First-principles data

[HSE06] AlGe6VO16 in Pmmm: calculated band gap in the presence of spin-orbit coupling = 2.38 eV